When F8Fe2Hf (I-42m) is calculated with SOGGA, the magnetic moment per atom is 0.73 μB per atom.

When Ag3Cu7 (P4mm) is calculated with LDA, the DOS within ~0.2 eV of EF is 0.296 states/eV per atom.

We ran HSE on the (10-11) surface of AlB2-type YB2 (P6/mmm) (6.8 Å film) (remark: doubtful: it includes the strain energy of another functional's geometry) and found that its surface energy per unit area is 1.94 J/m2.

When the Ag_Pt defect in Hf6PtSn (Pm-3) (1 out of 4) is calculated with GGA-PBEsol, the DOS within ~0.4 eV of EF is 0.911 states/eV per atom.

We ran r2SCAN+D3(BJ) on Hf2Te6Ti (P-31m) and found that its V/N is 29.4 Å³/atom.

When Si substituting for Ge in spinel GeCu2O4 (I41/amd) (1 in 4) is calculated with HSE, the energy of substitution is -3.29 eV.

We ran MACE-MPA-0 (machine-learned potential) on Ta5V4Mo (Cm) and found that its V/N is 16.0 Å³/atom.

When the Br_S defect in Cs2I5STa (I4mm) (1 out of 4) is calculated with GGA-PBEsol (remark: doubtful), the total spin magnetic moment of the cell is 0.410 Bohr magnetons and the maximum local spin moment is 0.162 Bohr magnetons.